1. chlorinated alpha-Al2O3 (0001) with 5.1 terminal Cl per nm² plus 5.1 bridging OH per nm², C atom (in C4H10AlO; bonded to 3 H and C; 0.6 Å above the adsorbate-free surface's top heavy atom) of the adsorbed product of the step O-H* + AlMe2(OiPr) → O-AlMe(OiPr)* + CH4, coverage 0.73 × 10¹⁴ cm⁻²: HSE06 ΔSCF on r2SCAN+rVV10 geometries (remark: its lab check passed, but had no case like this; the product may have lower forms) core-level C 1s binding energy (from the vacuum level of the adsorbate-free surface, calibrated to one measured line) 291.10 eV
2. Ru(0001)-(2×2) with 0.25 ML of O in hcp sites, C atom (bonded to 3 H and N; C-N 1.47 Å; one of 3 alike) of intact adsorbed Hf(NEtMe)4, coverage 0.57 × 10¹⁴ cm⁻²: r2SCAN ΔSCF on r2SCAN+rVV10 geometries (remark: its lab check passed, but had no case like this) core-level C 1s binding energy (from the Fermi level, calibrated to one measured line) 285.13 eV
3. β-Si3N4(0001) slab terminated by 6.0 NH2 and 6.0 NH per square nanometer of surface, C atom (in a molecule with no bond to the surface; bonded to O and 3 C; C-O 1.43 Å, C-C 1.52 to 1.53 Å; one of 3 alike) of intact adsorbed Hf(OtBu)4, coverage 0.67 × 10¹⁴ cm⁻²: HSE06 ΔSCF on r2SCAN+rVV10 geometries (remark: its lab check passed, but had no case like this) core-level C 1s binding energy (from the vacuum level of the adsorbate-free surface, calibrated to one measured line) 291.17 eV
4. clean Al(111), C atom (in C6MoO5; bonded to Mo, and to 3 Al of the surface) of reacted Mo(CO)6 (split into C6MoO5 (on Al) and O (on Al)), coverage 0.91 × 10¹⁴ cm⁻²: PBEsol ΔSCF on r2SCAN+rVV10 geometries (remark: its lab check passed, but had no case like this; other products may be lower) core-level C 1s binding energy (from the Fermi level, calibrated to one measured line) 281.84 eV
5. hydroxyl-covered monoclinic HfO2(-111) with OH densities of 2.3 nm⁻² (terminal) and 2.3 nm⁻² (bridging), C atom (in C6H14O2Ti; bonded to 3 H and C; 2.4 Å above the adsorbate-free surface's top heavy atom; one of 2 alike) of the adsorbed product of the step O-H* + O-Ti(OiPr)3* → (O)2Ti(OiPr)2* + iPrOH (earlier: Ti(OiPr)4 binds at O-H and loses OiPr as iPrOH), coverage 0.76 × 10¹⁴ cm⁻²: r2SCAN ΔSCF on r2SCAN+rVV10 geometries (remark: its lab check passed, but had no case like this; the product may have lower forms) core-level C 1s binding energy (from the vacuum level of the adsorbate-free surface, calibrated to one measured line) 289.41 eV
6. Si(100)-(2×1), with one Br on each dimer atom, C atom (in CH3; bonded to 3 H, and to Si of the surface) of reacted AlMe3 (split into C2H6AlBr (with Br from the slab, with no bond to the surface) and CH3 (on Si)), coverage 0.85 per nm²: PBEsol ΔSCF on r2SCAN+rVV10 geometries (remark: its lab check passed, but had no case like this; other products may be lower) core-level C 1s binding energy (from the vacuum level of the adsorbate-free surface, calibrated to one measured line) 288.99 eV
7. clean Ta(110), C atom (bonded to O and 2 C, and to Ta of the surface; one of 2 alike) of intact adsorbed hexafluoroacetylacetone (enol), coverage 0.81 × 10¹⁴ cm⁻²: PBEsol ΔSCF on r2SCAN+rVV10 geometries (remark: its lab check passed, but had no case like this) core-level C 1s binding energy (from the Fermi level, calibrated to one measured line) 285.98 eV
8. clean Mo(110), C atom (in C14H20HfO; bonded to 2 C and Hf, and to Mo of the surface) of reacted Hf(MeCp)2Me(OMe) (rearranged), coverage 0.65 × 10¹⁴ cm⁻²: RPBE ΔSCF on r2SCAN+rVV10 geometries (remark: its lab check passed, but had no case like this; other products may be lower) core-level C 1s binding energy (from the Fermi level, calibrated to one measured line) 283.25 eV